- Cd₂Si₃GeO₁₀ [P1̄]: DD-r2SCANH calculated smallest direct gap 6.549 eV